Calculated properties

crystal & case & theory & remark & result \\
\hline
non-crystalline In-Ga oxide of metal composition In:Ga = 3:1 & O atom (bonded to 2 In and 1 Ga; 3.41 Å from the defect) at two interstitial H from a split H2 (charge 0; as one H on metal and a hydroxyl; the metals nearest to either H are In at 1.9 Å, In at 2.4 Å, Ga at 2.4 Å, In at 2.5 Å and In at 2.9 Å) & r²SCAN & not checked against measurements; a learned potential made the glass; with the core hole its sign may differ & initial-state contribution to the O 1s binding energy shift from the average over O atoms in the defect-free film -0.49 eV; initial-state oxygen 1s core-electron binding energy minus that of the same atom without the defect -0.06 eV \\
amorphous 1:1:2 indium-gallium-zinc oxide & O atom (bonded to 4 Zn; 2.91 Å from the defect) at an O vacancy holding two H (charge +2; as one H on metal and a hydroxyl; the missing O was bonded to 1 In, 1 Ga and 2 Zn; nearest metals Zn at 2.0 Å, Zn at 2.0 Å, In at 2.2 Å, Ga at 2.4 Å and Zn at 3.4 Å) & r²SCAN & not checked against measurements; a learned potential made the glass; without the cell's charged background, about 0.2 eV higher per unit of positive charge; with the core hole its sign may differ & initial-state contribution to the O 1s binding energy shift from the average over O atoms in the defect-free film -0.26 eV; initial-state oxygen 1s core-electron binding energy minus that of the same atom without the defect 0.12 eV \\
amorphous 3:1:1 indium-gallium-zinc oxide & O atom (bonded to 2 In and 2 Ga; 2.80 Å from the defect) at an O vacancy (charge +2; the missing O was bonded to 1 In and 2 Ga; nearest metals Ga at 2.1 Å, Ga at 2.2 Å, In at 2.8 Å, In at 3.4 Å and In at 3.5 Å) & r²SCAN & not checked against measurements; a learned potential made the glass; without the cell's charged background, about 0.2 eV higher per unit of positive charge; with the core hole its sign may differ & initial-state contribution to the O 1s binding energy shift from the average over O atoms in the defect-free film 0.57 eV; initial-state oxygen 1s core-electron binding energy minus that of the same atom without the defect 0.23 eV \\
amorphous In-Zn oxide (In:Zn = 2:1) & O atom (bonded to 4 In; 3.90 Å from the defect) at an O vacancy holding one H (charge +1; as H on metal; the missing O was bonded to 3 In; nearest metals In at 2.1 Å, In at 2.2 Å, In at 2.5 Å, Zn at 3.1 Å and Zn at 3.1 Å) & r²SCAN & not checked against measurements; a learned potential made the glass; without the cell's charged background, about 0.2 eV higher per unit of positive charge; with the core hole its sign may differ & initial-state contribution to the O 1s binding energy shift from the average over O atoms in the defect-free film 0.33 eV; initial-state oxygen 1s core-electron binding energy minus that of the same atom without the defect 0.02 eV \\
amorphous 2:1:2 indium-gallium-zinc oxide & O atom (bonded to 3 In and 1 Zn; 3.40 Å from the defect) at interstitial H (charge -1; as a hydroxyl; nearest metals In at 2.6 Å, Zn at 2.6 Å, Zn at 2.6 Å, In at 2.7 Å and In at 2.8 Å) & r²SCAN & not checked against measurements; a learned potential made the glass; it may ionize in a larger cell; metals trap two of the electrons, and in HSE06 such forms are almost never as stable as charge +1; without the cell's charged background, about 0.2 eV higher per unit of positive charge; with the core hole its sign may differ & initial-state contribution to the O 1s binding energy shift from the average over O atoms in the defect-free film 0.27 eV; initial-state oxygen 1s core-electron binding energy minus that of the same atom without the defect 0.04 eV \\
amorphous 1:4:1 indium-gallium-zinc oxide & O atom (bonded to 1 In and 2 Ga; 3.77 Å from the defect) at an O vacancy (charge 0; the missing O was bonded to 3 Ga; nearest metals Ga at 1.4 Å, Ga at 1.7 Å, Ga at 2.0 Å, Ga at 3.3 Å and Ga at 3.7 Å) & r²SCAN & not checked against measurements; a learned potential made the glass; includes a lasting rearrangement of the glass; with the core hole its sign may differ & initial-state contribution to the O 1s binding energy shift from the average over O atoms in the defect-free film -0.10 eV; initial-state oxygen 1s core-electron binding energy minus that of the same atom without the defect 0.39 eV \\
non-crystalline Ga-Zn oxide of metal composition Ga:Zn = 1:2 & O atom (bonded to 1 Ga and 2 Zn; 2.82 Å from the defect) at an O vacancy holding one H (charge +1; as H on metal; the missing O was bonded to 1 Ga and 2 Zn; nearest metals Ga at 1.8 Å, Zn at 1.9 Å, Zn at 2.4 Å, Zn at 3.3 Å and Zn at 3.4 Å) & r²SCAN & not checked against measurements; a learned potential made the glass; without the cell's charged background, about 0.2 eV higher per unit of positive charge; with the core hole its sign may differ & initial-state contribution to the O 1s binding energy shift from the average over O atoms in the defect-free film 0.09 eV; initial-state oxygen 1s core-electron binding energy minus that of the same atom without the defect 0.29 eV \\
non-crystalline In-Ga oxide of metal composition In:Ga = 1:1 & O atom (bonded to 2 In and 1 Ga; 2.14 Å from the defect) at two interstitial H from a split H2 (charge 0; as one H on metal and a hydroxyl; the metals nearest to either H are In at 1.8 Å, Ga at 2.3 Å, In at 2.7 Å, In at 2.7 Å and In at 2.8 Å) & r²SCAN & not checked against measurements; a learned potential made the glass; with the core hole its sign may differ & initial-state contribution to the O 1s binding energy shift from the average over O atoms in the defect-free film -0.05 eV; initial-state oxygen 1s core-electron binding energy minus that of the same atom without the defect 0.22 eV \\
amorphous In-Ga-Zn oxide (In:Ga:Zn = 10:1:1) & O atom (bonded to 2 In and 1 Ga; 3.01 Å from the defect) at an O vacancy (charge +2; the missing O was bonded to 4 In; nearest metals In at 2.3 Å, In at 2.5 Å, In at 2.5 Å, In at 3.1 Å and In at 3.6 Å) & r²SCAN & not checked against measurements; a learned potential made the glass; without the cell's charged background, about 0.2 eV higher per unit of positive charge; with the core hole its sign may differ & initial-state contribution to the O 1s binding energy shift from the average over O atoms in the defect-free film 0.35 eV; initial-state oxygen 1s core-electron binding energy minus that of the same atom without the defect 0.42 eV \\
amorphous Ga2O3 (a-Ga2O3) & O atom (bonded to 3 Ga; 2.36 Å from the defect) at an O vacancy holding one H (charge -1; as H on metal; the missing O was bonded to 3 Ga; nearest metals Ga at 1.4 Å, Ga at 1.7 Å, Ga at 2.1 Å, Ga at 3.1 Å and Ga at 3.5 Å) & r²SCAN & not checked against measurements; a learned potential made the glass; metals trap two of the electrons; without the cell's charged background, about 0.2 eV higher per unit of positive charge; with the core hole its sign may differ & initial-state contribution to the O 1s binding energy shift from the average over O atoms in the defect-free film -0.07 eV; initial-state oxygen 1s core-electron binding energy minus that of the same atom without the defect -0.42 eV \\
amorphous In-Ga-Zn oxide (In:Ga:Zn = 1:3:6) & O atom (bonded to 2 Ga and 1 Zn; 2.40 Å from the defect) at an O vacancy holding one H (charge +1; as H on metal; the missing O was bonded to 1 Ga and 3 Zn; nearest metals Ga at 1.7 Å, Zn at 2.0 Å, Zn at 2.1 Å, Zn at 2.6 Å and Zn at 3.4 Å) & r²SCAN & not checked against measurements; a learned potential made the glass; without the cell's charged background, about 0.2 eV higher per unit of positive charge; with the core hole its sign may differ & initial-state contribution to the O 1s binding energy shift from the average over O atoms in the defect-free film -0.21 eV; initial-state oxygen 1s core-electron binding energy minus that of the same atom without the defect -0.02 eV \\
non-crystalline In-Ga oxide of metal composition In:Ga = 1:5 & O atom (bonded to 3 Ga; 3.32 Å from the defect) at an O vacancy (charge 0; the missing O was bonded to 4 Ga; nearest metals Ga at 1.5 Å, Ga at 2.0 Å, Ga at 2.3 Å, Ga at 2.4 Å and Ga at 3.3 Å) & r²SCAN & not checked against measurements; a learned potential made the glass; with the core hole its sign may differ & initial-state contribution to the O 1s binding energy shift from the average over O atoms in the defect-free film -0.11 eV; initial-state oxygen 1s core-electron binding energy minus that of the same atom without the defect -0.04 eV \\
amorphous 3:1:2 indium-gallium-zinc oxide & O atom (of a hydroxyl; neighbours Zn at 1.95 Å (which has 4 O), In at 2.26 Å (5 O), In at 2.47 Å (7 O); H at 0.972 Å; 0.97 Å from the defect) at interstitial H (charge -1; as a hydroxyl; nearest metals Zn at 2.6 Å, In at 2.8 Å, Ga at 2.8 Å, In at 2.8 Å and Zn at 2.9 Å) & r²SCAN & not checked against measurements; a learned potential made the glass; it may ionize in a larger cell; metals trap two of the electrons, and in HSE06 such forms are almost never as stable as charge +1; without the cell's charged background, about 0.2 eV higher per unit of positive charge; with the core hole its sign may differ & initial-state contribution to the O 1s binding energy shift from the average over O atoms in the defect-free film 0.13 eV; initial-state oxygen 1s core-electron binding energy minus that of the same atom without the defect -0.02 eV \\
amorphous 3:2:1 indium-gallium-zinc oxide & O atom (bonded to 2 In, 1 Ga and 1 Zn; 3.52 Å from the defect) at an O vacancy holding one H (charge -1; as H on metal; the missing O was bonded to 2 In and 2 Ga; nearest metals Ga at 1.7 Å, Ga at 1.9 Å, In at 2.9 Å, In at 3.4 Å and In at 3.4 Å) & r²SCAN & not checked against measurements; a learned potential made the glass; it may ionize in a larger cell; metals trap two of the electrons, and in HSE06 such forms are almost never as stable as charge +1; includes a lasting rearrangement of the glass; without the cell's charged background, about 0.2 eV higher per unit of positive charge; with the core hole its sign may differ & initial-state contribution to the O 1s binding energy shift from the average over O atoms in the defect-free film 0.62 eV; initial-state oxygen 1s core-electron binding energy minus that of the same atom without the defect 0.16 eV \\
amorphous 5:1:3 indium-gallium-zinc oxide & O atom (bonded to 2 In and 1 Ga; 3.95 Å from the defect) at an O vacancy with one H 2.5 Å away (charge -1; as H on metal; the missing O was bonded to 3 In and 1 Zn; the metals nearest to the vacant site are In at 1.6 Å, In at 1.8 Å, Zn at 2.7 Å, In at 2.7 Å and In at 3.3 Å) & r²SCAN & not checked against measurements; a learned potential made the glass; metals trap two of the electrons, and in HSE06 such forms are almost never as stable as charge +1; without the cell's charged background, about 0.2 eV higher per unit of positive charge; with the core hole its sign may differ & initial-state contribution to the O 1s binding energy shift from the average over O atoms in the defect-free film 0.11 eV; initial-state oxygen 1s core-electron binding energy minus that of the same atom without the defect -0.11 eV \\
non-crystalline In-Zn oxide of metal composition In:Zn = 1:5 & O atom (bonded to 1 In and 3 Zn; 3.96 Å from the defect) at an O vacancy holding one H (charge -1; as H on metal; the missing O was bonded to 1 In and 3 Zn; nearest metals Zn at 1.9 Å, Zn at 2.0 Å, Zn at 2.1 Å, In at 2.6 Å and Zn at 3.1 Å) & r²SCAN & not checked against measurements; a learned potential made the glass; metals trap two of the electrons, and in HSE06 such forms are almost never as stable as charge +1; without the cell's charged background, about 0.2 eV higher per unit of positive charge; with the core hole its sign may differ & initial-state contribution to the O 1s binding energy shift from the average over O atoms in the defect-free film -0.74 eV; initial-state oxygen 1s core-electron binding energy minus that of the same atom without the defect -0.03 eV \\
non-crystalline In-Zn oxide of metal composition In:Zn = 1:3 & O atom (bonded to 1 In and 2 Zn; 2.95 Å from the defect) at an O vacancy holding one H (charge +1; as H on metal; the missing O was bonded to 1 In and 3 Zn; nearest metals Zn at 2.0 Å, Zn at 2.1 Å, In at 2.4 Å, Zn at 2.8 Å and Zn at 3.4 Å) & r²SCAN & not checked against measurements; a learned potential made the glass; without the cell's charged background, about 0.2 eV higher per unit of positive charge; with the core hole its sign may differ & initial-state contribution to the O 1s binding energy shift from the average over O atoms in the defect-free film -0.43 eV; initial-state oxygen 1s core-electron binding energy minus that of the same atom without the defect 0.30 eV \\
amorphous In-Zn oxide (In:Zn = 5:1) & O atom (bonded to 3 In; 3.75 Å from the defect) at an O vacancy (charge 0; the missing O was bonded to 2 In and 2 Zn; nearest metals In at 1.6 Å, Zn at 1.9 Å, In at 2.2 Å, Zn at 2.7 Å and In at 3.8 Å) & r²SCAN & not checked against measurements; a learned potential made the glass; it may ionize in a larger cell; with the core hole its sign may differ & initial-state contribution to the O 1s binding energy shift from the average over O atoms in the defect-free film -0.43 eV; initial-state oxygen 1s core-electron binding energy minus that of the same atom without the defect 0.08 eV \\
non-crystalline Ga-Zn oxide of metal composition Ga:Zn = 2:1 & O atom (bonded to 3 Ga; 3.32 Å from the defect) at interstitial H (charge -1; as a hydroxyl; nearest metals Ga at 2.3 Å, Zn at 2.5 Å, Ga at 2.7 Å, Zn at 2.8 Å and Ga at 2.9 Å) & r²SCAN & not checked against measurements; a learned potential made the glass; metals trap two of the electrons; without the cell's charged background, about 0.2 eV higher per unit of positive charge; with the core hole its sign may differ & initial-state contribution to the O 1s binding energy shift from the average over O atoms in the defect-free film 0.12 eV; initial-state oxygen 1s core-electron binding energy minus that of the same atom without the defect -0.10 eV \\
amorphous In-Ga oxide (In:Ga = 2:1) & O atom (bonded to 2 In and 1 Ga; 2.99 Å from the defect) at interstitial H (charge -1; as a hydroxyl; nearest metals In at 2.8 Å, In at 2.8 Å, In at 3.0 Å, In at 3.0 Å and In at 3.2 Å) & r²SCAN & not checked against measurements; a learned potential made the glass; metals trap two of the electrons, and in HSE06 such forms are almost never as stable as charge +1; includes a lasting rearrangement of the glass; without the cell's charged background, about 0.2 eV higher per unit of positive charge; with the core hole its sign may differ & initial-state contribution to the O 1s binding energy shift from the average over O atoms in the defect-free film 0.05 eV; initial-state oxygen 1s core-electron binding energy minus that of the same atom without the defect -0.31 eV \\
amorphous InGaZnO4 with a low mass density of 5.53 g cm⁻³ & O atom (bonded to 1 In, 1 Ga and 2 Zn; 2.47 Å from the defect) at an O vacancy with one H 2.2 Å away (charge -1; as H on metal; the missing O was bonded to 2 In and 1 Ga; the metals nearest to the vacant site are In at 1.4 Å, In at 1.9 Å, Ga at 2.9 Å, Zn at 3.0 Å and Ga at 3.1 Å) & r²SCAN & not checked against measurements; a learned potential made the glass; it may ionize in a larger cell; metals trap two of the electrons, and in HSE06 such forms are almost never as stable as charge +1; without the cell's charged background, about 0.2 eV higher per unit of positive charge; with the core hole its sign may differ & initial-state contribution to the O 1s binding energy shift from the average over O atoms in the defect-free film 0.09 eV; initial-state oxygen 1s core-electron binding energy minus that of the same atom without the defect -0.10 eV \\
non-crystalline Ga-Zn oxide of metal composition Ga:Zn = 1:5 & O atom (bonded to 1 Ga and 3 Zn; 3.11 Å from the defect) at interstitial H (charge -1; as a hydroxyl; nearest metals Zn at 2.4 Å, Zn at 2.5 Å, Zn at 2.5 Å, Zn at 2.8 Å and Zn at 3.1 Å) & r²SCAN & not checked against measurements; a learned potential made the glass; it may ionize in a larger cell; metals trap two of the electrons, and in HSE06 such forms are almost never as stable as charge +1; without the cell's charged background, about 0.2 eV higher per unit of positive charge; with the core hole its sign may differ & initial-state contribution to the O 1s binding energy shift from the average over O atoms in the defect-free film 0.32 eV; initial-state oxygen 1s core-electron binding energy minus that of the same atom without the defect -0.02 eV \\
amorphous In-Ga-Zn oxide (In:Ga:Zn = 1:2:1) & O atom (neighbours Ga at 1.85 Å (which has 4 O), In at 2.01 Å (5 O), In at 2.09 Å (5 O)), defect-free, quenched sample 5 & r²SCAN & not checked against measurements; a learned potential made the glass & initial-state contribution to the O 1s binding energy shift from the average over O atoms in the defect-free film -0.61 eV \\
non-crystalline Ga-Zn oxide of metal composition Ga:Zn = 1:1 & O atom (bonded to 1 Ga and 3 Zn; 2.91 Å from the defect) at an O vacancy (charge 0; the missing O was bonded to 1 Ga and 3 Zn; nearest metals Zn at 1.6 Å, Ga at 1.6 Å, Zn at 1.8 Å, Ga at 3.0 Å and Zn at 3.0 Å) & r²SCAN & not checked against measurements; a learned potential made the glass; with the core hole its sign may differ & initial-state contribution to the O 1s binding energy shift from the average over O atoms in the defect-free film 0.91 eV; initial-state oxygen 1s core-electron binding energy minus that of the same atom without the defect -0.01 eV \\
amorphous Ga-Zn oxide (Ga:Zn = 5:1) & O atom (bonded to 3 Ga; 3.10 Å from the defect) at an O vacancy (charge +2; the missing O was bonded to 4 Ga; nearest metals Ga at 2.0 Å, Ga at 2.1 Å, Ga at 2.3 Å, Ga at 2.4 Å and Ga at 3.6 Å) & r²SCAN & not checked against measurements; a learned potential made the glass; without the cell's charged background, about 0.2 eV higher per unit of positive charge; with the core hole its sign may differ & initial-state contribution to the O 1s binding energy shift from the average over O atoms in the defect-free film -0.17 eV; initial-state oxygen 1s core-electron binding energy minus that of the same atom without the defect 0.06 eV \\
amorphous 2:3:1 indium-gallium-zinc oxide & O atom (bonded to 1 In, 1 Ga and 1 Zn; to 2 In, 1 Ga and 1 Zn without the defect; 1.90 Å from the defect) at an O vacancy (charge +2; the missing O was bonded to 2 In, 1 Ga and 1 Zn; nearest metals In at 2.0 Å, Zn at 2.0 Å, In at 2.4 Å, Ga at 2.6 Å and Ga at 3.6 Å) & r²SCAN & not checked against measurements; a learned potential made the glass; without the cell's charged background, about 0.2 eV higher per unit of positive charge; with the core hole its sign may differ & initial-state contribution to the O 1s binding energy shift from the average over O atoms in the defect-free film 0.35 eV; initial-state oxygen 1s core-electron binding energy minus that of the same atom without the defect -0.06 eV \\
non-crystalline In-Zn oxide of metal composition In:Zn = 1:2 & O atom (bonded to 1 In and 3 Zn; 3.34 Å from the defect) at an O vacancy holding two H (charge +2; as one H on metal and a hydroxyl; the missing O was bonded to 2 In and 1 Zn; nearest metals Zn at 1.9 Å, In at 2.0 Å, In at 2.0 Å, In at 3.2 Å and Zn at 3.9 Å) & r²SCAN & not checked against measurements; a learned potential made the glass; without the cell's charged background, about 0.2 eV higher per unit of positive charge; with the core hole its sign may differ & initial-state contribution to the O 1s binding energy shift from the average over O atoms in the defect-free film 0.48 eV; initial-state oxygen 1s core-electron binding energy minus that of the same atom without the defect 0.28 eV \\
amorphous In2O3 & O atom (of a hydroxyl; neighbours In at 2.11 Å (which has 6 O), In at 2.24 Å (6 O), In at 2.40 Å (5 O); H at 1.022 Å; 1.02 Å from the defect) at interstitial H (charge -1; as a hydroxyl; nearest metals In at 2.4 Å, In at 2.5 Å, In at 2.7 Å, In at 2.9 Å and In at 2.9 Å) & r²SCAN & not checked against measurements; a learned potential made the glass; it may ionize in a larger cell; metals trap two of the electrons, and in HSE06 such forms are almost never as stable as charge +1; includes a lasting rearrangement of the glass; without the cell's charged background, about 0.2 eV higher per unit of positive charge; with the core hole its sign may differ & initial-state contribution to the O 1s binding energy shift from the average over O atoms in the defect-free film 0.56 eV; initial-state oxygen 1s core-electron binding energy minus that of the same atom without the defect 0.29 eV \\
non-crystalline In-Ga oxide of metal composition In:Ga = 1:2 & O atom (neighbours Ga at 1.86 Å (which has 4 O), Ga at 1.87 Å (5 O), Ga at 1.91 Å (4 O); 3.06 Å from the defect) at an O vacancy (charge +2; the missing O was bonded to 2 Ga; nearest metals Ga at 1.9 Å, Ga at 2.7 Å, Ga at 2.8 Å, In at 2.8 Å and Ga at 3.1 Å) & r²SCAN & not checked against measurements; a learned potential made the glass; without the cell's charged background, about 0.2 eV higher per unit of positive charge; with the core hole its sign may differ & initial-state contribution to the O 1s binding energy shift from the average over O atoms in the defect-free film 0.35 eV; initial-state oxygen 1s core-electron binding energy minus that of the same atom without the defect -0.34 eV \\
amorphous 4:1:1 indium-gallium-zinc oxide & O atom (bonded to 4 In; 3.89 Å from the defect) at an O vacancy (charge +2; the missing O was bonded to 3 In; nearest metals In at 2.3 Å, In at 2.4 Å, In at 2.8 Å, In at 3.6 Å and In at 3.6 Å) & r²SCAN & not checked against measurements; a learned potential made the glass; includes a lasting rearrangement of the glass; without the cell's charged background, about 0.2 eV higher per unit of positive charge; with the core hole its sign may differ & initial-state contribution to the O 1s binding energy shift from the average over O atoms in the defect-free film -0.30 eV; initial-state oxygen 1s core-electron binding energy minus that of the same atom without the defect 0.49 eV \\